With hybrid DFT (HSE06), we obtain for CaY2Au3 in P4/mmm a DOS near EF (about ±0.4 eV) of 0.483 states/eV per atom.
Calculations on a cadmium-for-gold substitution in YAu₄ in C2/m (substitution level 1/24) with DFT (PBEsol) yield a DOS near EF (about ±0.4 eV) of 0.246 states/eV per atom.
Calculations on a zinc-for-indium substitution (site 2 of 3) in Ca₂AgIn₈ in P4/mmm (substitution level 1/32) with BEEF-vdW yield a DOS near EF (about ±0.4 eV) of 0.444 states/eV per atom.
With DFT (PBEsol), we obtain for Ge substituting for V in V in Im-3m (1 in 32) a DOS near EF (about ±0.4 eV) of 1.487 states/eV per atom.
With DFT (PBEsol), we obtain for Cd substituting for Ga in MnCoGa2 in I4/mmm (1 in 16) a DOS near EF (about ±0.4 eV) of 0.698 states/eV per atom, a net spin magnetic moment per cell of 0.001 Bohr magnetons and a maximum site-projected spin moment of 2.717 Bohr magnetons.
Calculations on Ca2CuO3 in Immm with SOGGA yield a DOS near EF (about ±0.4 eV) of 0.127 states/eV per atom.
Calculations on a neutral vacancy on the titanium sublattice in TiMnGaC in P6̄m2 (32 atoms/cell) with DFT (PBEsol) yield a DOS near EF (about ±0.4 eV) of 0.595 states/eV per atom, a spin polarization near EF of -15.44 %, a net spin magnetic moment per cell of 8.818 Bohr magnetons and a maximum site-projected spin moment of 1.549 Bohr magnetons.
Calculations on a neutral vacancy on the germanium sublattice in TiVGe in I4/mmm (30 atoms/cell) with DFT (LDA) yield a DOS near EF (about ±0.4 eV) of 0.761 states/eV per atom.
Calculations on LuAu₃ in Pmmn with r2SCAN+rVV10 yield a DOS near EF (about ±0.4 eV) of 0.328 states/eV per atom.
Calculations on an indium-for-zinc substitution in TaNi₉Zn₂ in P4/mmm (substitution level 1/8) with DFT (PBEsol) yield a DOS near EF (about ±0.4 eV) of 0.966 states/eV per atom, a spin polarization near EF of -26.24 %, a net spin magnetic moment per cell of 6.61 Bohr magnetons and a maximum site-projected spin moment of 0.409 Bohr magnetons.
Calculations on Fe₂Co₂Pd₄AsP₃ in Fmm2 with hybrid DFT (HSE06) yield a DOS near EF (about ±0.4 eV) of 0.351 states/eV per atom.
Calculations on L10 AuCu in P4/mmm with DFT (r2SCAN) yield a DOS near EF (about ±0.4 eV) of 0.287 states/eV per atom.